Simulation summary

- Fe₈Sn₂B₃ [Pmmn, no. 59]: r²SCAN V/N 12 A^3/atom
- Y₂Ni₃PdSi₄ [P-4m2, no. 115]: r²SCAN average Y Bader charge 1.74 e, average Ni Bader charge -0.83 e, average Pd Bader charge -1.05 e, average Si Bader charge 0.01 e